Computed values

At the r²SCAN+rVV10 level, the ligand transfer F* + AlCl(CH3)2 → CH3* + AlFCl(CH3), which hands CH3 to the added Al atom (originally bonded to 5 F; already with 2 CH3 in place of as many F) on α-AlF<sub>3</sub>(01-12) decorated with a single added AlF<sub>3</sub> unit (in-plane supercell area: 1.92 nm2) shows a TS Bader partial charge on the reacting F atom of -0.91 e and a TS Bader partial charge on the reacting C atom of -1.00 e. According to r²SCAN+rVV10, the etch step HF(g) → F (on 3 Mo) + H (on 3 Mo) (HF breaking its H-F bond) on clean Mo(110) (in-plane supercell area: 1.12 nm2) has a TS Bader partial charge on the reacting F atom of -0.70 e and a TS Bader partial charge on the reacting H atom of 0.22 e. According to r²SCAN+rVV10, the etch step *WO2F + *F → WO2F2(g) (the W is an adatom, and takes F from the terrace) on W(110) bearing 8.0 terrace F per nm² (in-plane supercell area: 1.13 nm2) (remark: the saddle may be that of another motion) has a TS Bader partial charge on the reacting F atom of -0.69 e. According to r²SCAN+rVV10, the ligand transfer F* + Al(CH3)3 → CH3* + AlF(CH3)2, which hands CH3 to a top Y atom (originally bonded to 8 F) on YF<sub>3</sub>(010) facet (in-plane supercell area: 1.66 nm2) (remark: the saddle may be that of another motion) has a TS Bader partial charge on the reacting F atom of -0.89 e, a TS Bader partial charge on the reacting Al atom of 2.41 e and a TS Bader partial charge on the reacting C atom of -0.55 e. At the r²SCAN+rVV10 level, the etch step *RhF2 + *F → RhF3(g) (the Rh is an adatom, and takes F from the terrace) on Rh(111) bearing 9.1 terrace F per nm² (in-plane supercell area: 0.99 nm2) (remark: r2SCAN+rVV10's magnetism here may be an artefact) shows a TS Bader partial charge on the reacting F atom of -0.59 e. At the r²SCAN+rVV10 level, the ligand transfer F* + AlCl(CH3)2 → CH3* + AlFCl(CH3), which hands CH3 to a top Zn atom (originally bonded to 4 F and 1 O) on F-terminated wurtzite ZnO(10-10) with 11.9 F/nm² (in-plane supercell area: 1.34 nm2) (remark: the surface is metastable, as it has a lower form) shows a TS Bader partial charge on the reacting F atom of -0.87 e, a TS Bader partial charge on the reacting Al atom of 2.45 e and a TS Bader partial charge on the reacting C atom of -0.35 e.